Computed values

When TlCu3S2 (space group C2/m) is calculated with r2SCAN, the dE_g/dP is 13.3 meV/GPa, the calculated change in band gap per unit volumetric strain is -0.65 eV, the calculated V(∂Eg^dir/∂V) is -1.71 eV and the inverse volume compressibility is 49.2 GPa.
We ran r2SCAN on Ga5Mn2 (space group No. 127) and found that its Drude plasma energy ħΩ_p is 3.49 eV, its root-mean-square Fermi velocity is 4.43 ×10⁵ m/s, its resistivity–mean free path product (ρλ) is 20.5 ×10⁻¹⁶ Ω m², its smallest principal plasma frequency is 3.25 eV, its largest intraband plasma frequency is 3.92 eV and its product of resistivity and electron mean free path along the most favourable axis is 15.7 ×10⁻¹⁶ Ω m².
We ran r2SCAN+U on Ba5O14V5 (space group No. 12) and found that its elastic tensor component C46 is -9.5 GPa.
We ran HSE06 on K3Se6TlU2 (space group No. 12) and found that its calculated minimum direct energy gap is 1.62 eV.
When Ga2GePd8 (space group No. 12) is calculated with r2SCAN, the real part ε1 of the complex permittivity for 633 nm light is -5.4 and the Im(ε) at 633 nm is 19.
When GeLaMn2P (space group No. 107) is calculated with r2SCAN, the nearest-neighbour bond length d(Mn–P) is 2.45 Å, the nearest-neighbour bond length d(Mn–Ge) is 2.51 Å and the nearest-neighbour bond length d(La–Ge) is 3.21 Å.
We ran r2SCAN on MgCo2B6 (space group Immm) and found that its first-neighbor distance r(B–B) is 1.70 Å, its nearest-neighbour bond length d(Co–B) is 2.00 Å and its nearest-neighbour bond length d(Mg–B) is 2.54 Å.
We ran r2SCAN on VW2 (space group No. 69) and found that its V 3d electron count per atom (filled states) is 3.9, its occupied V 3d band center relative to the Fermi level is -1.48 eV, its W 5d electron count per atom (filled states) is 5.0 and its occupied W 5d band center relative to the Fermi level is -2.67 eV.
When Br7Mn2Tl2 (space group No. 2) is calculated with r2SCAN+U+rVV10, the average Bader charge of Tl is 0.80 e, the average Bader charge of Mn is 1.34 e and the average Bader charge of Br is -0.61 e.
We ran r2SCAN on KLiSn (space group No. 139) and found that its average volume per atom is 32.8 Å³ per atom.
We ran r2SCAN+rVV10 on C12H12ClNO5 (space group P21) and found that its average Bader charge of C is 0.48 e, its average Bader charge of H is 0.16 e, its average Bader charge of O is -1.19 e, its average Bader charge of N is -1.35 e and its average Bader charge of Cl is -0.25 e.
We ran r2SCAN on Mo3V6W (space group No. 11) and found that its DOS(EF) is 0.85 per eV per atom.